SnF4 (No. 139), -1.6% (001) biaxial strain by r2SCAN+D3(BJ) (remark: doubtful) => d_min(F–first shell) 1.903 angstrom